DFT results

Compound  Case  Theory  Remark  Result
SiH3CH3* → SiH2CH3* + H* step on Si-terminated CoSi2(111) at an acetylacetonate (acac) precoverage of 3.4 nm⁻²  1.49 nm² cell, acac: acetylacetonate  harmonic transition-state theory on optB88-vdW//rev-vdW-DF2  the same calculation in rev-vdW-DF2 missed its lab check on clean surfaces' barriers; the surface itself rearranges; the layer has a lower arrangement that the search missed; the reactant is unbound in this method, so this means little  log10 of the forward rate constant in s⁻¹ at 200 °C 3.6; log10 of the forward rate constant in s⁻¹ at 300 °C 4.8; log10 of the forward rate constant in s⁻¹ at 400 °C 5.7
decomposition of *Al(CH3)3 to *Al(CH3)2 and *CH3 on N(CH3)2-modified Mo(110) (N(CH3)2 coverage 4.5 nm⁻²)  1.12 nm² cell  harmonic transition-state theory on optB88-vdW//rev-vdW-DF2  the same calculation in rev-vdW-DF2 missed its lab check on clean surfaces' barriers; the layer rearranges into a higher form than its reference, and a lower one may exist; the barrier may be far too high, as the top wasn't joined to the reactant; no saddle, as the path falls straight to the products; may be too fast, as any rise to the separated fragments isn't counted  log10 of the forward rate constant in s⁻¹ at 200 °C -7.5; log10 of the forward rate constant in s⁻¹ at 300 °C -4.7; log10 of the forward rate constant in s⁻¹ at 400 °C -2.7; log10 of the reactive sticking coefficient at 300 °C, neglecting site blocking by the layer -16.2
surface reaction H2(a) → 2 H(a) on iridium (211) precovered with 2.2 hfac per square nanometre  1.82 nm² cell, hfac: hexafluoroacetylacetonate  harmonic transition-state theory on r²SCAN+rVV10//rev-vdW-DF2  the same calculation in rev-vdW-DF2 missed its lab check on clean surfaces' barriers; it may split as it lands; the saddle is mainly another motion than the bond's breaking  log10 of the forward rate constant in s⁻¹ at 200 °C 12.9; log10 of the forward rate constant in s⁻¹ at 300 °C 12.9; log10 of the forward rate constant in s⁻¹ at 400 °C 13.0
the reaction Rh(C2H4)2(Cp)* → Rh(cyclo[CCHCHCHCH])(C2H4)2* + H* on Rh(211) precovered with 11.2 H per nm²  1.78 nm² cell  harmonic transition-state theory on rev-vdW-DF2  this method missed its lab check on clean surfaces' barriers; an adsorbate's ring lies on the surface, and has nearly left its metal; an adsorbed state may be short-lived; may be too fast, as any rise to the separated fragments isn't counted  log10 of the forward rate constant in s⁻¹ at 200 °C 6.4; log10 of the forward rate constant in s⁻¹ at 300 °C 7.5; log10 of the forward rate constant in s⁻¹ at 400 °C 8.3